Calculated properties

r2SCAN predicts that rhombohedral gallium(III) nitride [R3m] (at 7.5 GPa) has a relative volume change of -3.472 %.
r2SCAN gives rhombohedral In4PAsSb2 [R3m] (at 1.5 GPa) a relative volume change of -2.725 %.